DFT results

[PBEsol ΔSCF on r2SCAN+rVV10 geometries] clean Cu(100), surface Cu atom (bonded to 8 Cu, and to N of the adsorbate; 0.1 Å above the adsorbate-free surface's top heavy atom) beside intact adsorbed pyridine, areal coverage of 0.99 per square nanometer (remark: its lab check passed, but had no case like this): core-level Cu 2p3/2 binding energy (from the Fermi level, calibrated to one measured line) = 932.58 eV, core-level Cu 2p3/2 binding-energy shift (relative to the substrate's own line) = -0.23 eV